DFT results

Nb4N3 (I4/mmm), Pt in solid solution, chemical-potential range limited by precipitation of the pure elements or by vacancies forming spontaneously, without other compounds as competing phases
functional: r²SCAN
remark: this method missed its lab check
equilibrium activation energy for diffusion by the Nb vacancy mechanism, relative to its most stable site (Nb-rich limit): 4.84 eV
activation energy for Nb-vacancy-mediated diffusion at equilibrium under N-rich conditions, referenced to the most stable site: 3.21 eV

diniobium nitride (P-31m), Pd in solid solution, chemical-potential range limited by precipitation of the pure elements or by vacancies forming spontaneously, without other compounds as competing phases
functional: optB86b-vdW on r2SCAN geometries
remark: the same calculation in r2SCAN missed its lab check
equilibrium activation energy for diffusion by the Nb vacancy mechanism, relative to its most stable site (Nb-rich limit): 5.87 eV
activation energy for Nb-vacancy-mediated diffusion at equilibrium under N-rich conditions, referenced to the most stable site: 4.29 eV